Calculated properties

NiPdGe<sub>2</sub>Co<sub>4</sub>O<sub>8</sub> (space group #12) was studied in MACE-MPA-0 (machine-learned potential), where its lowest zone-center optical phonon frequency (negative if imaginary) equals -113.6 1/cm. hexagonal close-packed Os (uniaxial strain ε = -2% along [11-20]) was studied in GGA-PBEsol, where its lowest zone-center optical phonon frequency (negative if imaginary) equals 164.7 1/cm. Within GGA-PBEsol, rutile VO<sub>2</sub> is found to have a lowest zone-center optical phonon frequency (negative if imaginary) of -245.2 1/cm. Within PET-OMAD-S (machine-learned potential), α-CaF<sub>2</sub> (uniaxial strain ε = +1.5% along [110]) is found to have a lowest zone-center optical phonon frequency (negative if imaginary) of 236.8 1/cm. Within DFT-LDA, BaCaTi2O6 (space group Fm-3m) is found to have a lowest zone-center optical phonon frequency (negative if imaginary) of -145.4 1/cm. cubic perovskite MgCsF<sub>3</sub> ((001) biaxial strain, ε = +0.8%) was studied in GGA-PBEsol, where its lowest zone-center optical phonon frequency (negative if imaginary) equals 148.5 1/cm, its direction-averaged optical dielectric constant equals 2.484, its isotropically averaged refractive index n(λ → ∞) equals 1.576 and its linear birefringence (e-ray index minus o-ray index) equals 0.000. Within vdW-DF, wurtzite MgO is found to have a lowest zone-center optical phonon frequency (negative if imaginary) of 197.8 1/cm. MgZn3O4 (space group Amm2) (-3.6% uniaxial strain along [010], other dimensions held) was studied in GGA-PBEsol, where its lowest zone-center optical phonon frequency (negative if imaginary) equals 78.47 1/cm. Within rigid-ion Morse (force field), cubic TiSrO<sub>3</sub> (space group #221) ((110) biaxial strain, ε = +0.8%) is found to have a lowest zone-center optical phonon frequency (negative if imaginary) of 160.4 1/cm. Sc<sub>2</sub>GeHfO<sub>7</sub> (space group #8) was studied in MACE-MPA-0 (machine-learned potential), where its lowest zone-center optical phonon frequency (negative if imaginary) equals 87.80 1/cm. Within PET-OMat-S (machine-learned potential), Sn<sub>2</sub>MgCa (space group #123) is found to have a lowest zone-center optical phonon frequency (negative if imaginary) of 32.97 1/cm. Within rVV10, MoO3-II (space group P21/m) is found to have a lowest zone-center optical phonon frequency (negative if imaginary) of 91.94 1/cm. Within Stillinger-Weber (force field), a 2D form of WS<sub>2</sub> (+4.5% uniaxial strain along the shortest lattice vector, other dimensions fixed) is found to have a lowest zone-center optical phonon frequency (negative if imaginary) of 273.5 1/cm. Ca<sub>3</sub>SiSe (space group #74) was studied in r²SCAN, where its lowest zone-center optical phonon frequency (negative if imaginary) equals -67.01 1/cm. Within rigid-ion Morse (force field), Ba2SnTiO6 (space group Fm-3m) (+2% biaxial strain in the (001) plane, other dimensions held) is found to have a lowest zone-center optical phonon frequency (negative if imaginary) of 117.0 1/cm. Within SevenNet-0 (machine-learned potential), MnSiO<sub>3</sub> (space group #148) is found to have a lowest zone-center optical phonon frequency (negative if imaginary) of 140.4 1/cm. Within EAM (force field), CuAg<sub>2</sub>Co<sub>9</sub> (space group #6) is found to have a lowest zone-center optical phonon frequency (negative if imaginary) of 71.50 1/cm. Within DFT-LDA, CrSi2 (space group P6422) (-2.25% biaxial strain in the (0001) plane, other dimensions held) is found to have a lowest zone-center optical phonon frequency (negative if imaginary) of 217.5 1/cm. NiPtFeMn (space group #156) was studied in MACE-MPA-0 (machine-learned potential), where its lowest zone-center optical phonon frequency (negative if imaginary) equals 64.76 1/cm. Within PET-MAD-S 1.6 (machine-learned potential), AlTlMg<sub>2</sub>Br<sub>8</sub> (space group #65) is found to have a lowest zone-center optical phonon frequency (negative if imaginary) of -140.0 1/cm. Within MACE-MPA-0 (machine-learned potential), LiPtSi (space group #216) ((001) biaxial strain, ε = +3%) is found to have a lowest zone-center optical phonon frequency (negative if imaginary) of 220.5 1/cm. Within rigid-ion Morse (force field), rutile SnO2 (space group P42/mnm) (+0.75% shear strain between [100] and [001]) is found to have a lowest zone-center optical phonon frequency (negative if imaginary) of 171.3 1/cm. Within MACE-MPA-0 (machine-learned potential), Ru<sub>3</sub>LaSi<sub>2</sub> (space group #191) (uniaxial strain ε = -1.5% along [0001]) is found to have a lowest zone-center optical phonon frequency (negative if imaginary) of 63.98 1/cm. Within MACE-MPA-0 (machine-learned potential), Al<sub>4</sub>CuPt (space group #123) is found to have a lowest zone-center optical phonon frequency (negative if imaginary) of 50.32 1/cm. HfSSe (space group #12) (+1.5% shear, axes [010] and [001]) was studied in PET-OMAD-S+D3(BJ) (machine-learned potential), where its lowest zone-center optical phonon frequency (negative if imaginary) equals 61.10 1/cm. Within GGA-PBEsol, GaAl2As3 (space group Imm2) is found to have a lowest zone-center optical phonon frequency (negative if imaginary) of 80.08 1/cm. ordered Sn<sub>0.5</sub>Ge<sub>0.5</sub> (space group #186) ((11-20) plane strained biaxially by +2.4%, remaining dimensions unchanged) was studied in PET-OMAD-S (machine-learned potential), where its lowest zone-center optical phonon frequency (negative if imaginary) equals 38.10 1/cm. Within GGA-PBEsol, ordered SnS<sub>0.5</sub>Te<sub>0.5</sub> (space group #123) (external pressure of 0.5 GPa) is found to have a lowest zone-center optical phonon frequency (negative if imaginary) of -98.16 1/cm. Within rev-vdW-DF2, B3PAs2 (space group Imm2) (+1.6% biaxial strain in the (100) plane) is found to have a lowest zone-center optical phonon frequency (negative if imaginary) of 180.4 1/cm. Within GGA-PBE, ZrN (space group #194) ((10-10) biaxial strain, ε = +2.25%) is found to have a lowest zone-center optical phonon frequency (negative if imaginary) of 150.7 1/cm. Within r²SCAN, AgCuPdSb (space group F-43m) is found to have a lowest zone-center optical phonon frequency (negative if imaginary) of 95.16 1/cm. Within GGA-PBE, AlGa<sub>2</sub>ScO<sub>6</sub> (space group #146) is found to have a lowest zone-center optical phonon frequency (negative if imaginary) of 171.3 1/cm.